Computed values

With r²SCAN, we obtain for TlAgTiF6 (P3) an electron effective mass in the ab plane of 10 m_e.

With r2SCAN+rVV10, we obtain for CsPbNbS4 (P21/m) a conduction-band effective mass along b of 1.9 m_e, a me* at 6° from a of 2.0 m_e and an effective mass of electrons at an angle of 6° to the normal of the ab plane of 19 m_e.

With r²SCAN, we obtain for Zr2ON2 (C2/m) a conduction-band effective mass along b of 0.32 m_e, an effective mass of electrons at an angle of 11° to [10−1] of 0.65 m_e and an effective mass of electrons at an angle of 15° to [101] of 1.7 m_e.

Calculations on Fe6O7F5 (Pm) with r2SCAN+U yield a conduction-band effective mass along b of 0.76 m_e, an effective electron mass m*e (∥ [101]) of 1.1 m_e and an effective electron mass m*e (∥ [10−1]) of 12 m_e.

With r²SCAN, we obtain for LaVS3 (Pnma) an effective electron mass in the c direction of 1.6 m_e, an electron effective mass along the a axis of 1.9 m_e and a conduction-band effective mass along b of 2.7 m_e.

Calculations on BiFe(BO3)2 (R-3) with r2SCAN+U yield an electron effective mass in the ab plane of 22 m_e and an effective electron mass in the c direction of 18 m_e.

With r2SCAN+rVV10, we obtain for Ba3As2 (I-42d) an electron effective mass in the ab plane of 0.94 m_e and an effective electron mass in the c direction of 0.28 m_e.

With r2SCAN+U+rVV10, we obtain for Tl2SrCrCl6 (P-1) an effective electron mass m*e (∥ [1−10]) of 2.1 m_e and an effective mass of electrons at an angle of 2° to [110] of 2.4 m_e.